At the MS0 level, Ta6AlGaP (P-6) shows a density of states within about 0.2 eV of the Fermi energy of 0.517 states/eV per atom.

According to DFT-LDA, Pt2Al3 (P-3m1) has a density of states within about 0.2 eV of the Fermi energy of 0.170 states/eV per atom.

At the optPBE-vdW level, Ni3InSn3 (Cm) shows a density of states within about 0.2 eV of the Fermi energy of 0.483 states/eV per atom.

At the r2SCAN+rVV10 level, Y2PtZn (P4/mmm) shows a density of states within about 0.2 eV of the Fermi energy of 0.530 states/eV per atom and an avg. Fermi velocity vF of 5.162 10⁵ m/s.